crystal; space group; method; bulk modulus [GPa]
YCoP₂; I4̄m2; PBEsol; 140
La₄PdPtSi₆; C2; PBEsol; 103
AuGeP; R3m; PET-OMAD-S (machine-learned potential); 72
NbW₂MoC₄; Cmm2; PET-OMat-S (machine-learned potential); 340